Calculations on the (110) surface of MnFe3Co (Imm2) (4.0 Å film) with MEAM (force field) yield a surface formation energy of 1.88 J/m^2.
With DFT-r2SCAN, we obtain for the (100) face of AgIn$_8$ (#139) (19.6 Å film) a surface formation energy of 0.39 J/m^2.
With BEEF-vdW, we obtain for the (110) face of Ag$_8$In$_3$ (#12) (11.2 Å film) (remark: doubtful: it includes the strain energy of another functional's geometry) a surface formation energy of 0.78 J/m^2.
Calculations on the (100) surface of SrSbO2Cl (Cmcm) (8.5 Å film) with vdW-DF2 (remark: doubtful: it includes the strain energy of another functional's geometry) yield a surface formation energy of 0.94 J/m^2.
Calculations on the (101) face of V$_8$Ru (#139) (8.4 Å film) with DFT-PBEsol yield a surface formation energy of 3.07 J/m^2.
Calculations on the (110) face of Sc$_2$MoMn (#99) (4.3 Å film) with HISS (remark: doubtful: it includes the strain energy of another functional's geometry) yield a surface formation energy of 1.92 J/m^2.
With BEEF-vdW, we obtain for the (10$\bar{1}$0) face of PtNi$_3$ (#166) (4.5 Å film) (remark: doubtful: it includes the strain energy of another functional's geometry) a surface formation energy of 1.91 J/m^2.
Calculations on the (001) face of CaNiIn$_2$ (#63) (15.0 Å film) with DFT-PBEsol yield a surface formation energy of 1.23 J/m^2.